Calculated properties

compound	case	method	remark	molecular ΔE_ads (negative for binding) [eV]
amorphous Si3N4 functionalized with fluorine at 4.3 atoms/nm² and NH at 4.3 groups/nm²	MoCl5 adsorbed, 1.16 nm² surface unit cell	rev-vdW-DF2//r²SCAN+rVV10	not checked against measurements; one patch of a glass that a learned potential made; the slab has a lower form	-0.82
OH-terminated amorphous SiO2 (4.1 OH nm⁻²)	methylsilane adsorbed, 1.45 nm² surface unit cell	r²SCAN+rVV10	not checked against measurements; one patch of a glass that a learned potential made; the slab has a lower form	-0.48
clean copper (111) surface	TiBr4 adsorbed, 0.88 nm² surface unit cell	rev-vdW-DF2//r²SCAN+rVV10	this method missed its lab check on desorption	-1.31
amorphous HfO2 with 6.7 OH per nm²	H2O adsorbed on a full inhibitor layer of ethanethiol (bound by EtSH + OH* → C2H5S* + H2O; 3.3 per nm²), 1.19 nm² cell	ωB97M-V//r²SCAN+rVV10	r2SCAN+rVV10 missed its lab check on layers' densities and losses; one patch of a glass that a learned potential made; the reference surface relaxed to a lower form	-0.76
amorphous TiO2 with 4.1 OH per nm²	3-hexyne adsorbed, 1.46 nm² cell	rev-vdW-DF2//r²SCAN+rVV10	not checked against measurements; one patch of a glass that a learned potential made	-0.84
OH-terminated amorphous Al2O3 (7.2 OH nm⁻²)	H2 adsorbed on a full inhibitor layer of (dimethylamino)trimethylsilane (bound by SiMe3(NMe2) + H* → SiC3H9* + C2H7N; 2.7 per nm²), 1.11 nm² surface unit cell	HSE06-D3(BJ)//r²SCAN+rVV10	r2SCAN+rVV10 missed its lab check on layers' densities and losses; one patch of a glass that a learned potential made; the slab has a lower form	-0.14
clean ruthenium (0001) surface	HfCl4 adsorbed on a full inhibitor layer of iodoethane (bound by EtI → C2H4* + I* + ½ H2; 2.5 per nm²), 1.57 nm² surface unit cell	rev-vdW-DF2//r²SCAN+rVV10	not checked against measurements; the inhibitors move aside, over an unknown barrier	-0.33
clean C54-TiSi2(001)	MoCl5 adsorbed on a full inhibitor layer of butanal (bound by butanal → C4H7O* + H*; 3.8 per nm²), less one molecule per cell,, 1.57 nm² surface unit cell	r²SCAN+rVV10	not checked against measurements; a better pose may have been missed; the slab has a lower form	-2.10
bare Mo(110)	MoCl5 adsorbed on a full inhibitor layer of methanethiol (bound by MeSH → CH3S* + ½ H2; 7.8 per nm²), less one molecule per cell,, 1.54 nm² cell	r²SCAN+rVV10	not checked against measurements; the adsorbed precursor is ionized, so this holds only at about one per cell	-2.75
clean tungsten (110) surface	MoOCl4 adsorbed on a full inhibitor layer of butanal (bound by butanal → C4H7O* + ½ H2; 4.0 per nm²), less one molecule per cell,, 1.48 nm² surface unit cell	r²SCAN+rVV10	not checked against measurements	-3.96
TiN (100), bare	HfCl4 adsorbed on a full inhibitor layer of butanal (bound by butanal → C4H7O* + ½ H2; 5.6 per nm²), 1.78 nm² surface unit cell	r²SCAN+rVV10	not checked against measurements	-0.41
wurtzite CoO(0001) with 5.7 bridging OH per nm² (a model of cobalt's native oxide)	butylphosphonic acid adsorbed, 1.40 nm² cell	rev-vdW-DF2//r²SCAN+rVV10	not checked against measurements; this method nearly closes the oxide's gap	-1.75